First-principles data

Crystal  Space group  System  Theory  Remark  Result
PtCuAl$_4$  I422  gallium substitutional on aluminum (GaAl), 1 in every 16 substituted  RPBE  -  density of states within about 0.4 eV of the Fermi level 0.371 states/eV per atom
Si$_6$CSn$_3$Ge$_2$  Cm  -  r2SCAN  -  density of states within about 0.4 eV of the Fermi level 0.316 states/eV per atom
B20 PtAl  -  neutral aluminum antisite on the platinum site (AlPt), 32-atom host supercell  r2SCAN  -  density of states within about 0.4 eV of the Fermi level 0.167 states/eV per atom
La3YAs4  I4/mmm  Hf substituting for Y, 1 in 4  PBE  -  density of states within about 0.4 eV of the Fermi level 0.143 states/eV per atom
NbMoS2Se2  P-6m2  -  r²SCAN+rVV10  doubtful  density of states within about 0.4 eV of the Fermi level 0.406 states/eV per atom
Pt2Te3  C2/m  neutral Pt interstitial, 30-atom cell  PBEsol  -  density of states within about 0.4 eV of the Fermi level 0.337 states/eV per atom
Ti$_2$S$_3$O  Amm2  -  PBEsol  -  density of states within about 0.4 eV of the Fermi level 0.170 states/eV per atom
VTaC2  I41/amd  Mo substituting for Ta, 1 in 8  PBEsol  -  density of states within about 0.4 eV of the Fermi level 0.504 states/eV per atom
NbPt2Al3  Pmc21  -  r2SCAN  -  density of states within about 0.4 eV of the Fermi level 0.415 states/eV per atom
PdPtSTe  Pmm2  antimony substitutional on tellurium (SbTe), Sb doping level: 25%  revTPSS  -  density of states within about 0.4 eV of the Fermi level 0.332 states/eV per atom
Fe2VN3  P3m1  -  LDA  -  density of states within about 0.4 eV of the Fermi level 0.759 states/eV per atom; largest spin moment on one atom 0.008 μB
SbGe2  P2  -  r2SCAN  -  density of states within about 0.4 eV of the Fermi level 0.410 states/eV per atom
InAg$_2$Sb  Pmm2  -  r2SCAN  -  density of states within about 0.4 eV of the Fermi level 0.351 states/eV per atom
Ni3Au2Ag3Sn4  P2/m  -  PW91  -  density of states within about 0.4 eV of the Fermi level 0.403 states/eV per atom
W$_2$Mo$_2$Te$_3$Se$_5$  -  nanosheet  PBEsol  -  density of states within about 0.4 eV of the Fermi level 0.246 states/eV per atom; energy of mixing from WMoTe4 and WMoSe4 as such sheets -26.48 meV/atom
TaNbC  P3m1  -  LDA  -  density of states within about 0.4 eV of the Fermi level 0.385 states/eV per atom
Pd$_4$Au$_3$Ag$_2$In$_3$  Imm2  mercury substitutional on indium (HgIn) (next to 3 Ag, 4 Au and 5 Pd), Hg doping level: 11.1%  r2SCAN  -  density of states within about 0.4 eV of the Fermi level 0.317 states/eV per atom
NaLiBaCa$_5$N$_2$  Amm2  -  r2SCAN  -  density of states within about 0.4 eV of the Fermi level 0.550 states/eV per atom
GaBPAs  R3m  neutral Ga-on-As antisite, 28-atom cell  PBEsol  -  density of states within about 0.4 eV of the Fermi level 0.173 states/eV per atom
Ge$_2$Si$_9$C  P3m1  -  PBEsol  doubtful: the average over energy may be far from the value at the Fermi level itself, and can even change the other way  density of states within about 0.4 eV of the Fermi level 0.088 states/eV per atom
TaWMo3P5  P3m1  -  PBEsol  -  density of states within about 0.4 eV of the Fermi level 0.395 states/eV per atom
Fe  Fm$\bar{3}$m  neutral interstitial iron (Fe$_{\mathrm{i}}$), 27-atom host supercell  PBEsol  doubtful: the cells may be in different spin or electronic states, so their differences needn't come from the stated change  density of states within about 0.4 eV of the Fermi level 1.348 states/eV per atom; spin polarisation near the Fermi level -4.93 %; net spin moment of the cell 4.436 μB
δ-TiH$_2$  Fm$\bar{3}$m  manganese substitutional on titanium (MnTi), 1 in every 8 substituted  LDA  -  density of states within about 0.4 eV of the Fermi level 0.431 states/eV per atom; spin polarisation near the Fermi level -17.55 %; net spin moment of the cell 2.46 μB; largest spin moment on one atom 2.539 μB
VWS₂Se₂  P3m1  Oᵢ× center, periodic cell with 24 atoms  PBE  doubtful  density of states within about 0.4 eV of the Fermi level 0.249 states/eV per atom; spin polarisation near the Fermi level -11.28 %